Computed values

- cyclo[CH(SiI3)CHCHCHCH] adsorbed on Si-terminated HfSi(210) (axes b < c < a): rev-vdW-DF2 (remark: this method missed its lab check on binding energies) harmonic ΔG_ads at 200 °C, 10 Pa -1.14 eV, harmonic ΔG_ads at 300 °C, 10 Pa -0.83 eV, harmonic ΔG_ads at 400 °C, 10 Pa -0.53 eV